DFT results

Q: What does RPBE give for a single Ru adatom on Co(0001) with Ta in a quarter of its top layer (remark: the added element's arrangement is assumed)?
A: The nearest-neighbor Co distance at the saddle point of the minimum-barrier hop is 2.27 Å, the perpendicular height at the transition state for the most favourable hop, referenced to the clean surface's highest atom is 1.71 Å, the Bader charge at the transition state of the lowest-barrier hop is -0.33 e and the absolute Hirshfeld spin moment of the adatom at the saddle point of the easiest hop is 1.11 μ_B.